First-principles data

Calculations on Sc2GaAlO6 (R3) with PBE yield a ΔHf of -2.91 eV per atom.
With PBEsol, we obtain for a free-standing 2D crystal of silicon ditelluride (SiTe2) (bilayer, parallel stacking, Te over Si) a vacuum work function of 4.87 eV.
Calculations on GaAlSiO (P3m1) with PW91 (remark: doubtful: it includes the strain energy of another functional's geometry) yield a ΔHf of -0.53 eV per atom.
With r²SCAN, we obtain for BaSrHfSnO6 (F-43m) ((1+1) SL) a volume per atom of 14.0 Å3/atom.
With TPSS, we obtain for chromium disulfide (CrS2) (I-42d) a calculated electronic band gap of 0.00 eV.
With MACE-MPA-0 (machine-learned potential), we obtain for InGaAl2N4 (Pm) ((1+1) SL) a volume per atom of 12.1 Å3/atom.
With revPBE, we obtain for ZnSiO3 (C2/m) a ΔHf of -1.90 eV per atom. As measured, ZnSiO3 (phase not stated) has a formation enthalpy of -1260 kJ/mol (298 K).
With r2SCAN+SOC, we obtain for Au2CuPdIn3Sn (Pmm2) ((3+3) SL) (remark: doubtful: it includes the strain energy of another functional's geometry) a ΔHf of -0.21 eV per atom.
With PBEsol, we obtain for Ni2MnFe (P-6m2) ((1+1) SL) (remark: doubtful: a reported test of magnetic order or of stability may not show what is said of it) a magnetization M of 0.68 μB per atom.
With PBE, we obtain for La2Pt4AlGeSi2 (P21/m) (2 + 2 superlattice) a volume per atom of 19.2 Å3/atom.
Calculations on Al3Ga3P4As2 (Cm) ((1+1) SL) with PBEsol+D3 yield a volume per atom of 21.0 Å3/atom.
Calculations on Ni2AgSn (Fm-3m) with PBEsol yield a lattice parameter a of 6.087 Å, a D_calc of 10.13 g/cm³, a mean nearest-neighbour (NN) spacing of 2.636 Å and an average distance d_avg from Ni to the 8 nearest atoms of 2.636 Å.